DFT results

monoclinic VTiMnS₄(010) (space group Cm, no. 8), 4.9 Å thin film by r2SCAN (remark: doubtful) => surface energy σ 0.73 J/m2
tetragonal TiTe (titanium monotelluride) (space group P4/nmm, no. 129), neutral C interstitial defect, 32 atoms/cell by HSE06+D3(BJ) => electronic DOS in a window of about ±0.4 eV centered on the Fermi energy 0.491 states/eV per atom
rhombohedral CaSrPI (space group R3m, no. 160), neutral Sr-site vacancy, 28 atoms/cell by r2SCAN => cell spin magnetic moment 2 μB, largest local magnetic moment (spin contribution) 0.231 μB
monoclinic Ag₂CaBa₂S₄(010) (space group C2/m, no. 12), 4.0 Å thin film by r2SCAN => E_vac − E_CBM 1.73 eV
orthorhombic SnAl₃Nb₁₂ (space group Pmmm, no. 47), neutral Nb-on-Al antisite defect (site 2 of 2), relative to the pure elements, supercell of 32 atoms by HSE06 (remark: doubtful: it includes the strain energy of another functional's geometry) => ΔE_f 0.21 eV
tetragonal InCuNi₂ (space group I4/mmm, no. 139) by PBEsol => Debye temperature from elastic constants 357.8 K
orthorhombic HgMgS₂ (space group Pmc2₁, no. 26) by PBEsol (remark: doubtful) => total (electronic + ionic) dielectric constant 11.3
In5GaSb6 (space group C2), (100) surface, 6.8 Å film by r2SCAN => avg. NN distance r_NN 2.773 Å, film thickness t from the outermost nuclear positions 5.194 Å, closest atom–atom distance 2.693 Å
tetragonal SnCdBeSiP₄ (space group I-4, no. 82) by WC (remark: doubtful: it includes the strain energy of another functional's geometry) => formation energy referenced to the I-4 phases of BeCdSn₂P₄ and BeCdSi₂P₄ 29.02 meV per atom
CdHg3Te4 (space group P-4m2), Au substituting for Hg (site 2 of 2), 1 in 12 by r2SCAN => a 4.609 Å, lattice parameter c 13.19 Å, ⟨d⟩ from the doped site to its 4 NNs 2.722 Å, relative variation of the volume per atom -1.211 %
tetragonal B₄P₂AsSb (space group P-4m2, no. 115), neutral B-on-P antisite defect, 32 atoms/cell by HSE06 => calculated width of the largest electronic gap close to E_F 0.664 eV, calculated energy separation between the highest filled and lowest empty states 0.000 eV
orthorhombic Pb₅Se₃Te₂ (space group Immm, no. 71), neutral Pb-site vacancy (site 3 of 3), 30 atoms/cell by SCAN => calculated width of the largest electronic gap close to E_F 0.791 eV, calculated energy separation between the highest filled and lowest empty states 0.000 eV
tetragonal InPtRh₂(100) (space group I4/mmm, no. 139), 8.0 Å thin film by HISS => E_vac − E_F 4.94 eV
tetragonal RuCaBN (space group P4/nmm, no. 129) by PET-OMAD-S (machine-learned potential) => compression modulus 156 GPa
trigonal SnHf₂Se₆ (space group P-31m, no. 162) by HSE12 => calculated minimum vertical band gap 1.450 eV
tetragonal PtY₅S₄ (space group I4/mmm, no. 139) by HSEsol => electronic DOS in a window of about ±0.2 eV centered on the Fermi energy 0.402 states/eV per atom